{"formula": "Ta2NbCN2", "sg": "Cm", "xc": "HSE06 hybrid DFT", "volume [Å³/atom]": 10.9}
{"formula": "WInO4", "sg": "Cmmm, #65", "case": "+3% (001) biaxial strain", "xc": "HSE06 hybrid DFT", "volume [Å³/atom]": 12.4}
{"formula": "K2PbGeBr6", "sg": "R3", "case": "at 3 GPa", "xc": "r2SCAN meta-GGA", "volume [Å³/atom]": 31.3}
{"formula": "Cu6AsN", "sg": "Fm-3m, #225", "xc": "TPSSh", "volume [Å³/atom]": 18.3}
{"formula": "ordered Sn0.125Ge0.25Si0.625", "sg": "P3m1, #156", "xc": "DFT-LDA", "volume [Å³/atom]": 21.5}
{"formula": "Cd2HgZn3S6", "sg": "P3m1, #156", "case": "+2% (10-10) biaxial strain", "xc": "Stillinger-Weber (force field)", "volume [Å³/atom]": 22.7}
{"formula": "RbHgInF6", "sg": "P312, #149", "xc": "SevenNet-l3i5 (machine-learned potential)", "volume [Å³/atom]": 20.6}
{"formula": "Y2Rh3Cu", "sg": "R-3m", "xc": "DFT-LDA", "volume [Å³/atom]": 16.4}